At the HSE06 ΔSCF on r2SCAN+rVV10 geometries level, an N atom (bonded to H and 2 C, and to Hf of the surface) of intact adsorbed HNMe2 on hydroxylated m-HfO2(001) at a bridging OH coverage of 7.6 nm⁻² (adsorbed at an areal density of 0.95/nm²) (remark: its lab check passed, but had no case like this) shows a N 1s binding energy (referenced to the vacuum level of the adsorbate-free surface, calibrated to one measured line) of 405.00 eV.

According to HSE06 ΔSCF on r2SCAN+rVV10 geometries, an N atom (in a molecule with no bond to the surface; bonded to C and Mo; one of 2 alike) of intact adsorbed Mo(NtBu)2(NMe2)2 on α-cristobalite SiO2(101) surface with 2.4 OSi(CH3)3 and 2.4 OH groups per nm² (adsorbed at an areal density of 0.61/nm²) (remark: its lab check passed, but had no case like this; one of several forms of this termination) has a N 1s binding energy (referenced to the vacuum level of the adsorbate-free surface, calibrated to one measured line) of 401.40 eV.

At the PBEsol ΔSCF on r2SCAN+rVV10 geometries level, a surface N atom (bonded to H and Al, and to Zr of the adsorbate; accepting an H bond from N, donating an H bond to N; level with the adsorbate-free surface's top heavy atom) beside the adsorbed product of the step N-H* + ZrCp(NMe2)3 → N-Zr(C5H5)(NMe2)2* + HNMe2 on AlN(10-10) with one NH2 adsorbed at each top-layer Al site and one H at each top-layer N site (adsorbed at an areal density of 1.08/nm²) (remark: its lab check passed, but had no case like this; the product may have lower forms) shows a N 1s binding energy (referenced to the vacuum level of the adsorbate-free surface, calibrated to one measured line) of 399.91 eV and a N 1s binding energy shift relative to the substrate peak of -1.03 eV.

At the r2SCAN ΔSCF on r2SCAN+rVV10 geometries level, an N atom (in C16H40N4Ta, which has no bond to the surface; bonded to 2 C and Ta; one of 2 alike) of reacted Ta(NtBu)(NEt2)3 (turned into C16H40N4Ta (with H from the slab, with no bond to the surface)) on β-Si3N4(0001) slab terminated by 6.0 OH and 6.0 NH per square nanometer of surface (adsorbed at an areal density of 0.67/nm²) (remark: its lab check passed, but had no case like this; the surface is metastable, as it has a lower form; other products may be lower) shows a N 1s binding energy (referenced to the vacuum level of the adsorbate-free surface, calibrated to one measured line) of 403.95 eV, a N 1s binding energy shift relative to the substrate peak of 1.12 eV, an initial-state term of ΔE_B(N 1s) relative to the substrate line of 1.00 eV and a final-state (screening) contribution to the N 1s binding energy shift from the substrate line of 0.12 eV.

At the RPBE ΔSCF on r2SCAN+rVV10 geometries level, a surface N atom (bonded to 3 Ta, and to Hf of the adsorbate; level with the adsorbate-free surface's top heavy atom) beside the adsorbed product of the step N-H* + Hf(NMe2)4 → N-Hf(NMe2)3* + HNMe2 on θ-TaN(0001), with a full layer of NH in the places of the next N (adsorbed at an areal density of 1.12/nm²) (remark: its lab check passed, but had no case like this; an idealized termination; the program warned about the relaxation's electronic state; the slab is probably too thin, so it may be 0.4 eV off; the product may have lower forms) shows a N 1s binding energy (referenced to the Fermi level, calibrated to one measured line) of 395.66 eV and a N 1s binding energy shift relative to the substrate peak of -2.37 eV.